Calculated properties

crystal, space group, system, theory, remark, result
anatase titanium(IV) oxide, #141, "Zn-on-Ti substitution (ZnTi), spin state with total moment 2 μB for defect charge +2 and 1 μB for defect charge +1", HSE06, the same atoms are lower as another defect; such values missed their lab check, emission width at 0 K (electron capture at charge +2) 0.65 eV
bulk ZnTe (F-43m) in which Al substitutes for 6.25% of the Zn (N_Al = 1.1×10²¹ cm⁻³), -, "neutral dopants in a periodic supercell, lattice constants fixed at the undoped r2SCAN+rVV10 values, without SOC", HSE06 on r²SCAN geometries, this method missed its lab check, theoretical change in the band gap (undoped host with as many electrons in jellium) -0.024 eV
amorphous In-Zn oxide (In:Zn = 1:2), -, "Zn atom (bonded to 4 O at 1.91 to 2.07 Å), defect-free, quenched sample 4", r²SCAN with semicore states, such values missed their lab check; a learned potential made the glass, quadrupole coupling C_Q of ⁶⁷Zn -20.5 MHz
amorphous In-Zn oxide (In:Zn = 2:1), -, "O atom (bonded to 2 In and 1 Zn at 1.94 to 2.08 Å), defect-free, quenched sample 6", LAK on r²SCAN geometries, such values missed their lab check; a learned potential made the glass, quadrupole coupling C_Q of ¹⁷O 4.51 MHz
a single Ag adatom on monolayer 1T-ZrS2, -, -, r²SCAN+rVV10, this method missed its lab check on metal adatoms; may depend on the cell and k-mesh, adsorption energy from the free atom (negative if bound) -1.756 eV
W (wolfram), #229, "free-standing 1.12 nm thick (110) film, thickness: 5 atomic layers, adsorbate: O (ordered, top side only), coverage: 7 atoms/nm²", PBEsol on rescaled r²SCAN geometries, not checked against measurements, "adsorption energy per O atom (against ½ O2, negative if bound, without zero-point energy) -4.33 eV"
hexagonal lanthanum sesquioxide, #164, "Ge-Ge pair (GeLa–GeLa), charge +1, spin 1/2, about C1 symmetry, nucleus: O with 5 La at 2.42 to 2.82 Å, 3.31 Å from the atom with the most spin, mean of 2 alike", r²SCAN on HSE06 geometries, this charge is never the stable one, quadrupole coupling eQVzz/h of ¹⁷O 1.08 MHz; net spin on the atom (in its Voronoi cell) 0.032 electrons
amorphous 1:4:1 indium-gallium-zinc oxide, -, "In atom (bonded to 6 O; 3.61 Å from the defect) at an O vacancy with one H 3.1 Å away (charge -1; as H on metal; the missing O was bonded to 3 Ga; the metals nearest to the vacant site are Ga at 1.6 Å, Ga at 2.3 Å, Ga at 2.6 Å, Ga at 3.0 Å and Zn at 3.2 Å)", r2SCAN, "such values missed their lab check, which had only other elements; a learned potential made the glass; it may ionize in a larger cell; metals trap two of the electrons, and in HSE06 such forms are almost never as stable as charge +1; includes a lasting rearrangement of the glass; the sign means little, as η is near 1", quadrupole coupling C_Q of ¹¹⁵In -135 MHz; field-gradient asymmetry η 0.93
"N dangling bond bonded to two Si and one Ga, close to the interface of Si3N4 on polar Al0.25Ga0.75N faces", -, "1.5 Å into the amorphous Si3N4 from interface 1, the metal face, (0001), of Al0.25Ga0.75N against Si3N4, total charge 0, reaction: N-H → bare N + H on a nearby anion", HSE06 + transition-state theory with a kT/h prefactor, one path at one site in one model; not checked against measurements, log10 of the zero-point-corrected forward rate per second (at 125 °C) 9.8; log10 of the zero-point-corrected forward rate per second (at 400 °C) 11.3
Ir(CH2CHCHCH2)* → Ir(CH2CHCHCH)* + H* on Ir(100), -, -, r²SCAN+rVV10//rev-vdW-DF2, the same calculation in rev-vdW-DF2 missed its lab check, activation barrier from the adsorbed reactant 0.38 eV
InGaZnO4 (indium gallium zinc oxide), #10, "Li-W pair (LiZn–WIn), Ga and Zn ordered in rows, charge +1, spin 1/2, on the In site with 6 O at a mean 2.19 Å, about C1 symmetry, nucleus: In with 6 O at 2.13 to 2.29 Å, 3.34 Å from the atom with the most spin", PBEsol on HSE06 geometries, sensitive to the k-mesh, quadrupole coupling eQVzz/h of ¹¹⁵In 165 MHz; net spin on the atom (in its Voronoi cell) 0.027 electrons
tetragonal lead(II) titanate, #99, F interstitial defect (F_{i}), HSE06, the guest may have taken a host atom's site; this charge state isn't settled, "distance from the F atom to its nearest neighbour, Ti (charge +3) 1.88 Å"
amorphous indium zinc oxide with an atomic In:Zn ratio of 1:5, -, "Zn atom (bonded to 4 O; 3.98 Å from the defect) at interstitial H (charge +1; as a hydroxyl; nearest metals Zn at 2.4 Å, Zn at 2.4 Å, Zn at 2.6 Å, Zn at 2.6 Å and In at 2.7 Å)", r2SCAN, such values missed their lab check; a learned potential made the glass, quadrupole coupling C_Q of ⁶⁷Zn 13.3 MHz; field-gradient asymmetry η 0.51
hydroxylated α-Al2O3(0001) termination with 15.3 μ-OH/nm², -, "C atom (in a molecule with no bond to the surface; bonded to H and 2 C; one of 4 alike) of intact adsorbed benzotriazole, adsorption density 0.73 nm⁻²", PBEsol ΔSCF on r²SCAN+rVV10 geometries, "its lab check passed, but had no case like this", "core-level C 1s binding energy (from the vacuum level of the adsorbate-free surface, calibrated to one measured line) 289.58 eV"
"SiCl3OCH3* → SiCl2OCH3* + Cl* elementary reaction on Si-terminated ZrSi2 ((021) facet, axes c < a < b)", -, -, rev-vdW-DF2, "this method missed its lab check; an adsorbed state has a lower form, perhaps behind a barrier; the saddle is mainly another motion than the bond's breaking", activation barrier from the adsorbed reactant 0.19 eV
SiO2 on the polar faces of GaN, -, N atom (bonded to 1 Si at 1.77 Å and 3 Ga at 1.93 to 2.00 Å; bonded to the added Si; 1.6 Å into the GaN from the interface at the Ga face (0001) of GaN) at a Ga dangling bond (backed by three N) with Si in place of the Ga (charge +1; spin moment 1 μB; 0.9 Å into the GaN from the interface at the Ga face (0001) of GaN) in a stack, HSE06 ΔSCF, atoms' shifts narrowly missed their lab check; one small model of the interface; the mean of any spin-split line, core-level N 1s binding-energy shift (relative to the mean line inside the GaN without the defect) 0.62 eV
hydroxylated cubic bixbyite In2O3(111) with 3.4 bridging OH groups per nm², -, "reaction O-H* + InMe2Cl → O-InMeCl* + CH4 (first ligand exchange), cell cross-section 1.78 nm² parallel to the surface", RPBE//r²SCAN+rVV10, r2SCAN+rVV10 missed its lab check on barriers; a higher saddle may lie on the way, activation barrier (from the adsorbed state) 0.95 eV; transition-state energy (relative to the separated reactants) 0.39 eV; reverse barrier (from the adsorbed products) 1.73 eV
loss of one I from adsorbed SiI2N(C(CH3)(NCH(CH3)2))(CH(CH3)2) to adsorbed SiIN(C(CH3)(NCH(CH3)2))(CH(CH3)2) plus adsorbed I on Ni/Si-terminated NiSi(010) in the b < a < c setting, -, -, optB88-vdW//rev-vdW-DF2, not checked against measurements, reaction energy (each species adsorbed separately) -0.61 eV
"N-doped amorphous Ga-Zn-O (one N_O, Ga:Zn = 2:1)", -, "at an O site with original bond lengths of 1.80 and 1.84 Å (Ga–O) and 2.13 Å (Zn–O), E_F at the CBM, relative to ½N2 and ½O2", HISS, "a learned potential made the glass; not checked against measurements, and a related check on crystals missed; a single hole may be bound too weakly; one site in one model; includes a lasting rearrangement of the glass", formation energy (charge 0) 4.33 eV
4H-carborundum, -, "Mg-Ti pair (MgSi–TiSi), 4H polytype, charge -1, spin 1/2, on the quasi-cubic site of Si and the quasi-cubic site of Si, about C1 symmetry, nucleus: C with 4 Si at 1.88 to 1.90 Å, 2.88 Å from the atom with the most spin", r²SCAN on HSE06 geometries, in a test radical the isotropic part was over 25% off the all-electron value, isotropic ¹³C hyperfine coupling a 15.8 MHz; axial ¹³C hyperfine coupling b (A∥ = a + 2b) 6.38 MHz
a single Ta adatom on bare β-Si3N4(0001), -, -, transition-state theory on PBEsol with r²SCAN+rVV10's prefactor, "the same calculation in r2SCAN+rVV10 missed its lab check on barriers; the surface is metastable, as it has a lower form", rate per path of hopping in the easiest direction (25 °C) 2.1e-49 s⁻¹; rate per path of hopping in the easiest direction (100 °C) 4.5e-37 s⁻¹; rate per path of hopping in the easiest direction (250 °C) 4.9e-23 s⁻¹; rate per path of hopping in the easiest direction (400 °C) 3e-15 s⁻¹
transition structure for formation of TiH(CH3)Cl2 and SiHCl3 via gas-phase ligand exchange of Ti(CH3)Cl3 with SiH2Cl2, -, singlet PES, ωB97X-D3(BJ), -, Si-Cl distance (forming bond) 2.10 Å; Si-Cl Mayer bond order (forming bond) 0.97
Cl/Mo(110) at a coverage of 7.2 atoms/nm², -, "recoil ejection of Cl from the surface, 0.84 nm² slab at 0 K, outermost Cl launched along the outward normal, 3 bonds to substrate Mo", r²SCAN molecular dynamics, not checked against measurements, outward kinetic energy left to the Cl once it has escaped (estimated after a recoil of 6.127 eV) 1.83 eV
gas-phase dissociation ScH(tBu)2 → ScH(tBu) + tBu, -, -, r²SCAN-D4//ωB97X-D3(BJ), not checked against measurements, bond dissociation energy at 0 K 2.43 eV
H interstitial defect near the HfO2–GaN(0001) interface, -, "1.2 Å into the GaN from interface 1, the Ga face, (0001), of GaN against HfO2, bonded to 1 N at charge +1, bonded to 1 Ga + 1 Hf at charge -1, Fermi level at the VBM of GaN, against H2 molecules", HISS, one site in one model; not checked against measurements, formation energy (charge +1) -1.47 eV
dissociation of adsorbed AlI3 into adsorbed AlI2 and I on N(CH3)2-precovered Al/Sc-terminated Al3Sc(111) (4.3 N(CH3)2/nm²), -, 1.16 nm² of surface per periodic cell, optB88-vdW//rev-vdW-DF2, "the same calculation in rev-vdW-DF2 missed its lab check on clean surfaces' barriers; the layer rearranges into a higher form than its reference, and a lower one may exist; any barrier to entering the layer is left out", energy of the transition state relative to the gas-phase reactant -0.27 eV
rock-salt ZnO with 4 Be for Zn in 16 formula units, -, "one quasi-random cell, stress-free, space group P1, pseudocubic axes a ≤ b ≤ c, single domain at 0 K and fixed strain", PBEsol, the same calculation in r2SCAN+rVV10 missed its lab check; the rock-salt cell is probably only metastable; the rock-salt cell is far from its ideal form; functionals give different forms of the rock-salt cell, mean static permittivity 17.0; static permittivity along a 15.9; static permittivity along b 15.3; static permittivity along c 19.8
Cl_O-doped rutile-type GeO2 (P42/mnm) at 1.04% O-site occupancy (7.5×10^20 cm^-3), -, "neutral dopants in a periodic supercell, undoped r2SCAN lattice parameters, without SOC", LAK on r²SCAN geometries, not checked against measurements, Fermi level above the conduction band edge (undoped host with as many electrons in rigid bands) 0.874 eV; density of states at the Fermi level (undoped host with as many electrons in rigid bands) 1.6e+21 per eV per cm³
wurtzite GaN, P63mc, "Ca on Ga's site next to interstitial Be, charge +1, C1 but nearly Cs symmetry, local vibrational mode: the 9th highest of 9 found about its light atoms, in a phonon gap", r2SCAN, further local modes may be missing, share of the mode's kinetic energy (on an N 1.67 Å from the defect's Be) 0.32; share of the mode's kinetic energy (on an N 1.68 Å from the defect's Be) 0.30; share of the mode's kinetic energy (on the defect's Be) 0.17; share of the mode's kinetic energy (on a Ga 2.31 Å from the defect's Be) 0.05; share of the mode's kinetic energy (on a Ga 2.30 Å from the defect's Be) 0.04
one adsorbed Ag atom on an Hf(0001) substrate, -, -, PBEsol, the same calculation in r2SCAN+rVV10 missed its lab check on metal adatoms, adsorption energy from the free atom (negative if bound) -3.363 eV
NbN (niobium(III) nitride), #225, "strained along the (111) plane normal, no lateral cell relaxation", r2SCAN, "in r2SCAN the structure is unstable, or nearly so, even before it's strained", distance between the Nb-N neighbours that the load stretches most (at 51% tensile strain) 2.634 Å; distance between the Nb-N neighbours that the load stretches most (at 54% tensile strain) 2.662 Å; distance between the Nb-N neighbours that the load stretches most (at 57% tensile strain) 2.691 Å; distance between the Nb-N neighbours that the load stretches most (at 60% tensile strain) 2.719 Å
amorphous indium gallium oxide with an atomic In:Ga ratio of 3:1, -, "O atom (neighbours In at 2.08 Å (which has 4 O), In at 2.09 Å (4 O), In at 2.18 Å (6 O); 2.89 Å from the defect) at an O vacancy with one H 3.4 Å away (charge 0; as H on metal; the missing O was bonded to 2 In and 1 Ga; the metals nearest to the vacant site are In at 2.0 Å, In at 2.1 Å, In at 3.4 Å, In at 3.5 Å and In at 3.7 Å)", r2SCAN, a learned potential made the glass; this form is never the stable one in HSE06, net s spin on the atom (in its PAW sphere) 0.011 electrons; net p spin on the atom (in its PAW sphere) 0.130 electrons